Simulation summary

Compound & Symmetry & System & Functional & Remark & Magnetic moment [μB/atom] & experimental value \\
\hline
CoFCl & P2$_1$/m & spins up-down-up-down & B3PW91 & - & 0.00 & - \\
MnFePd2Ni4 & Pmm2 & - & optPBE-vdW & - & 1.21 & - \\
CrPb & P21 & - & DFT (PBEsol) & - & 0.00 & - \\
intermetallic Fe$_7$SnAl$_4$ & P$\bar{3}$m1 & - & HLE17 & - & 1.35 & - \\
O & P4$_2$/mnm & at 2 GPa & HSE06+D3 & - & 1.00 & - \\
intermetallic CrIr$_3$ & Pm$\bar{3}$m & +1.5% uniaxial strain along [111] & DFT (PBEsol) & - & 0.28 & - \\
ludlockite PbFe$_4$As$_{10}$O$_{22}$ & - & +1% biaxial strain in the (001) plane, other dimensions held & HSE06 hybrid DFT & not the ground state & 0.54 & - \\
strontium scandium iron oxide Sr$_2$ScFe$_3$O$_9$ & P$\bar{3}$m1 & on the lattice of Sr2LaFe3O9 & HSE06 hybrid DFT & - & 0.87 & - \\
B2 Co3 Sm1 & P6/mmm, #191 & - & PBEsol+SOC & - & 0.80 & saturation moment per atom 0.02 μB \\
barium cobalt silicide BaCo$_2$Si & P6$_3$/mmc & - & HSE06 hybrid DFT & - & 0.89 & - \\
FeSi & P63/mmc & started as NiAs type & WC & doubtful & 0.16 & FeSi (phase not stated): saturation moment per atom 0.1 μB (5 K, disordered alloy, per Fe atom, magnetisation measurements) \\
KV$_2$S$_2$O & P4/mmm & +1.6% biaxial strain in the (001) plane & r2SCAN meta-GGA & - & 0.00 & - \\